oxygen vacancy (V_O) close to the interface between amorphous La$_2$O$_3$ and amorphous SiO$_2$, 6.1 Å from interface 1 in a-La$_2$O$_3$, coordinated by 4 La; HISS (remark: one site in one model; the glass itself may hold the carrier; includes a wider rearrangement of the stack; not converged with the cell's size; the same calculation in HSE06 missed its lab check); transition level above valence band of amorphous La2O3 (+1/0) 4.43 eV